HSE06 run on Ni2GaSnAl (space group Cm, No. 8) finished: calculated E_gap = 0.0 eV
r²SCAN run on Zn3STe2 (space group Imm2) finished: average electron effective mass = 0.14 mₑ